With r2SCAN, we obtain for YPt2Zn4 (space group P42/mnm, #136) a ρλ product along the least favorable axis of 16.3 ×10⁻¹⁶ Ω m². Calculations on Nb5Se4 (space group I4/m) with r2SCAN yield a ρλ product along the least favorable axis of 28.0 ×10⁻¹⁶ Ω m². With r2SCAN, we obtain for Ti2Cu4GaAl (space group P4/mmm, #123) a ρλ product along the least favorable axis of 12.9 ×10⁻¹⁶ Ω m². With r2SCAN, we obtain for CrNi6Au (space group P4/mmm, #123) a ρλ product along the least favorable axis of 15.7 ×10⁻¹⁶ Ω m² and a charge-current spin polarization P_j of 0.0 %. With r2SCAN+rVV10, we obtain for BaSr2Zn2Si2 (space group R-3m, #166) a ρλ product along the least favorable axis of 77.8 ×10⁻¹⁶ Ω m² and a charge-current spin polarization P_j of -2 %. Calculations on Sc5Ni9Si7 (space group P-6, #174) with r2SCAN yield a ρλ product along the least favorable axis of 61.6 ×10⁻¹⁶ Ω m². With r2SCAN, we obtain for Ca3Mg4Sn4 (space group Immm, #71) a ρλ product along the least favorable axis of 240 ×10⁻¹⁶ Ω m². Calculations on Y3Mg3Zn8 (space group Immm, #71) with r2SCAN yield a ρλ product along the least favorable axis of 21.7 ×10⁻¹⁶ Ω m².